[r2SCAN meta-GGA] nitrogen dangling bond with three Ga neighbours plus an added F atom, near the interface of an Al2O3 on GaN(0001) stack, d = 1.3 Å into GaN, interface 2: N-polar GaN(000-1)/Al2O3 (remark: one site in one model; the site was built around H, so may be tight; a lower structure may be missing; the passivant doesn't stay bonded at the defect; the defect moves or rebonds away from this site; its depth differs with its charge; not checked against measurements): binding energy (positive if bound) relative to interstitial F 5.1 Å into the GaN (Fermi level at the CBM of GaN) = 1.61 eV